Task: estimate the SevenNet-0+D3(BJ) (machine-learned potential) result for a scandium-on-calcium substitution (12-fold site) in AsCa2H (space group Cmcm) (1 in 16).
Answer: substitution energy -0.43 eV

Task: estimate the mBEEF result for a titanium-on-zirconium substitution (17-fold site) in CSb3Zr5 (space group P6_3/mcm) (1 in 20) (remark: doubtful: it includes the strain energy of another functional's geometry).
Answer: substitution energy 0.78 eV